DFT results

formula	symmetry	system	functional	remark	result
P42/nmc tetragonal Hf0.25Zr0.75O2, Al on 12.5% of cation sites, compensating O vacancies on 3.12% of O sites	-	fully relaxed, single Zr21Hf7Al4O62 SQS	DFT-PBEsol	the same calculation in r2SCAN+rVV10 missed its lab check; a more distorted form of the stress-free polar phase is lower; the tetragonal cell is distorted, and is tetragonal only on average	total energy relative to the ferroelectric orthorhombic phase (Pca21) -55.5 meV per formula unit
Ga-Zn-O in the amorphous phase (Ga:Zn at. ratio 1:1)	-	Ga atom (with a share of the trapped electrons; neighbours O at 1.96, 1.97 and 1.97 Å; nearest metal Zn at 2.41 Å; 2.56 Å from the defect) at interstitial H (charge -1; as a hydroxyl; nearest metals Zn at 2.4 Å, Ga at 2.5 Å, Ga at 2.6 Å, Zn at 2.7 Å and Ga at 3.0 Å)	HSE06 on r2SCAN geometries	such values missed their lab check; a learned potential made the glass; metals trap two of the electrons; includes a lasting rearrangement of the glass	NQCC C_Q for Ga-71 36.5 MHz; electric-field-gradient (EFG) asymmetry η 0.56
monoclinic hafnium oxide	P2_1/c	N_{O}–Ta_{Hf} center, q = +1, S = 1/2, 3-fold coordinated O site with a mean Hf–O distance of 2.08 Å, approximate C1 symmetry	PBEsol on HSE06 geometries	this charge is never the stable one	total hafnium spin population 0.00 electrons; total nitrogen spin population 0.73 electrons; total oxygen spin population 0.28 electrons; total tantalum spin population -0.01 electrons
wurtzite gallium nitride	P6_3mc	Li_{Ga}–F_{i} center, overall spin moment 0 μB when the defect charge is +1, 1 μB when it is 0	DD-r2SCAN	the same atoms are lower as another defect; the spin is unsure; may be a broken-symmetry spin state; from an extrapolated curve; such values missed their lab check	relaxation energy in charge state +1, from the equilibrium geometry of charge state 0 0.80 eV; HR factor, q = +1, starting at the q = 0 geometry 24